- W(N₃)₆ (P3̄, #147): HSE calculated minimum direct energy gap 2.73 eV
- BiS₂ (C2/m, #12): r2SCAN+D4 density 6.24 g/cc, energy above the convex hull of competing phases 13 meV per atom